Calculated properties

formula & symmetry & case & functional & remark & ionisation potential from a semi-local functional [eV] & electron affinity (semilocal DFT) [eV] \\
\hline
Hg3(BF4)2F4 & P-1 & (-121) surface & r2SCAN+rVV10 & - & 8.58 & 6.20 \\
orthorhombic Pb$_{2}$SnO$_{4}$ (lead-tin yellow type I) & Pbam & (001)-oriented surface, atoms: as cut, against: water & r2SCAN+rVV10 & - & 5.59 & 2.94 \\
(110)-oriented half-Heusler ScPtSb surface & - & atoms: as cut & r2SCAN+rVV10 & - & 4.27 & 3.52 \\
(100)-oriented monoclinic Bi2 Na1 O8 Ti2 Tl1 surface & P2$_{1}$ & against: CdTe & r2SCAN+rVV10 & - & 4.45 & 2.11 \\
(001)-oriented tetragonal Ba12 O20 Sr1 surface & I4/mmm & - & r²SCAN & from the mean of two faces 1.0 eV apart; the crystal distorts in a learned potential & 3.26 & 1.37 \\
Ca2Y2HfSi3O13 & P21/m & (010) surface & r²SCAN & - & 6.33 & 0.66 \\
(10$\bar{1}$)-oriented monoclinic Ac1 La1 N2 surface & Cm & - & r2SCAN+rVV10 & - & 2.43 & 1.56 \\
In4Ga3O9(AsO4) & R-3 & (0001) surface & r2SCAN+rVV10 & - & 9.49 & 8.11 \\